Calculated properties

Ag2Ga2Te3Se [C2], Tb on Ag's site by r²SCAN+rVV10 with HSE06 band edges (remark: further charges may be stable; 4f levels left out) => transition level ε(2+/0) measured from the VBM 0.96 eV, transition level ε(2+/0) measured down from the CBM 0.30 eV